## (0 0 1)-oriented Ba4Sr2C9 surface [#12]
r2SCAN+rVV10 results
surface energy: 0.70 J/m^2